{"compound": "TaPt6Cu", "space_group": "P4/mmm", "method": "DFT-r2SCAN", "reflectance at 450 nm [%]": 67, "reflectance at 550 nm [%]": 65, "reflectance at 633 nm [%]": 61, "reflectance at 650 nm [%]": 60}
{"compound": "YPt2Al2 intermetallic", "space_group": "No. 129", "method": "DFT-r2SCAN", "reflectance at 450 nm [%]": 43, "reflectance at 550 nm [%]": 58, "reflectance at 633 nm [%]": 63, "reflectance at 650 nm [%]": 63}
{"compound": "scandium cobalt silicide Sc3Co2Si4", "space_group": "No. 12", "method": "DFT-r2SCAN", "reflectance at 450 nm [%]": 44, "reflectance at 550 nm [%]": 49, "reflectance at 633 nm [%]": 49, "reflectance at 650 nm [%]": 49}
{"compound": "calcium palladium copper germanide Ca2PdCu4Ge3", "space_group": "No. 115", "method": "DFT-r2SCAN", "reflectance at 450 nm [%]": 47, "reflectance at 550 nm [%]": 57, "reflectance at 633 nm [%]": 65, "reflectance at 650 nm [%]": 65}
{"compound": "MgIr3B", "space_group": "P-62m", "method": "DFT-r2SCAN", "reflectance at 450 nm [%]": 58, "reflectance at 550 nm [%]": 58, "reflectance at 633 nm [%]": 54, "reflectance at 650 nm [%]": 54}
{"compound": "Y3Pt3Al intermetallic", "space_group": "No. 63", "method": "DFT-r2SCAN", "reflectance at 450 nm [%]": 43, "reflectance at 550 nm [%]": 57, "reflectance at 633 nm [%]": 58, "reflectance at 650 nm [%]": 58}
{"compound": "lanthanum cobalt ruthenium silicide La4CoRu3Si4", "space_group": "No. 115", "method": "DFT-r2SCAN", "reflectance at 450 nm [%]": 41, "reflectance at 550 nm [%]": 47, "reflectance at 633 nm [%]": 46, "reflectance at 650 nm [%]": 45}
{"compound": "titanium iridium silicide Ti8IrSi2", "space_group": "No. 12", "method": "DFT-r2SCAN", "reflectance at 450 nm [%]": 50, "reflectance at 550 nm [%]": 53, "reflectance at 633 nm [%]": 54, "reflectance at 650 nm [%]": 54}
{"compound": "yttrium rhodium germanide Y4Rh7Ge6", "space_group": "No. 229", "method": "DFT-r2SCAN", "reflectance at 450 nm [%]": 45, "reflectance at 550 nm [%]": 55, "reflectance at 633 nm [%]": 56, "reflectance at 650 nm [%]": 56}
{"compound": "La2Zn3Sn3 intermetallic", "space_group": "No. 47", "method": "DFT-r2SCAN", "reflectance at 450 nm [%]": 66, "reflectance at 550 nm [%]": 69, "reflectance at 633 nm [%]": 69, "reflectance at 650 nm [%]": 69}
{"compound": "Y2Ir4InSn3 intermetallic", "space_group": "No. 115", "method": "DFT-r2SCAN", "reflectance at 450 nm [%]": 45, "reflectance at 550 nm [%]": 50, "reflectance at 633 nm [%]": 50, "reflectance at 650 nm [%]": 50}
{"compound": "Ca2LaZn", "space_group": "I4/mmm", "method": "DFT-r2SCAN", "reflectance at 450 nm [%]": 56, "reflectance at 550 nm [%]": 65, "reflectance at 633 nm [%]": 65, "reflectance at 650 nm [%]": 65}
{"compound": "TaNbW", "space_group": "Cmcm", "method": "DFT-r2SCAN", "reflectance at 450 nm [%]": 53, "reflectance at 550 nm [%]": 54, "reflectance at 633 nm [%]": 55, "reflectance at 650 nm [%]": 55}
{"compound": "Sc2CuAgSn2 intermetallic", "space_group": "No. 156", "method": "DFT-r2SCAN", "reflectance at 450 nm [%]": 48, "reflectance at 550 nm [%]": 52, "reflectance at 633 nm [%]": 57, "reflectance at 650 nm [%]": 57}
{"compound": "MgZrPtAu intermetallic", "space_group": "No. 216", "method": "DFT-r2SCAN", "reflectance at 450 nm [%]": 39, "reflectance at 550 nm [%]": 42, "reflectance at 633 nm [%]": 51, "reflectance at 650 nm [%]": 54}
{"compound": "CaInBi intermetallic", "space_group": "No. 63", "method": "r2SCAN+rVV10", "reflectance at 450 nm [%]": 56, "reflectance at 550 nm [%]": 51, "reflectance at 633 nm [%]": 45, "reflectance at 650 nm [%]": 45}
{"compound": "gold indium antimonide Au2InSb", "space_group": "No. 6", "method": "DFT-r2SCAN", "reflectance at 450 nm [%]": 76, "reflectance at 550 nm [%]": 76, "reflectance at 633 nm [%]": 79, "reflectance at 650 nm [%]": 80}
{"compound": "Nb2V3W intermetallic", "space_group": "No. 166", "method": "DFT-r2SCAN", "reflectance at 450 nm [%]": 63, "reflectance at 550 nm [%]": 63, "reflectance at 633 nm [%]": 62, "reflectance at 650 nm [%]": 62}
{"compound": "Pd2Pt6Zn intermetallic", "space_group": "No. 136", "method": "DFT-r2SCAN", "reflectance at 450 nm [%]": 66, "reflectance at 550 nm [%]": 71, "reflectance at 633 nm [%]": 76, "reflectance at 650 nm [%]": 76}
{"compound": "Sr2Au4Zn3Bi", "space_group": "P-4m2", "method": "DFT-r2SCAN", "reflectance at 450 nm [%]": 69, "reflectance at 550 nm [%]": 70, "reflectance at 633 nm [%]": 69, "reflectance at 650 nm [%]": 69}
{"compound": "Ti6MoIr5", "space_group": "Cmmm", "method": "DFT-r2SCAN", "reflectance at 450 nm [%]": 57, "reflectance at 550 nm [%]": 60, "reflectance at 633 nm [%]": 57, "reflectance at 650 nm [%]": 56}
{"compound": "CrAl3", "space_group": "Pm-3m", "method": "DFT-r2SCAN", "reflectance at 450 nm [%]": 58, "reflectance at 550 nm [%]": 61, "reflectance at 633 nm [%]": 55, "reflectance at 650 nm [%]": 56}
{"compound": "Ca3Pd9B2As", "space_group": "No. 164", "method": "DFT-r2SCAN", "reflectance at 450 nm [%]": 47, "reflectance at 550 nm [%]": 55, "reflectance at 633 nm [%]": 52, "reflectance at 650 nm [%]": 52}
{"compound": "LiN", "space_group": "Immm", "method": "DFT-r2SCAN", "reflectance at 450 nm [%]": 56, "reflectance at 550 nm [%]": 53, "reflectance at 633 nm [%]": 56, "reflectance at 650 nm [%]": 55}